First-principles data

Formula  Symmetry  Case  Theory  Remark  E(ε) − E(0) [meV/atom]
Au1 In1 Sn3  #9  (100)-plane biaxial strain: +0.5%  DFT (PBE)  doubtful  0.172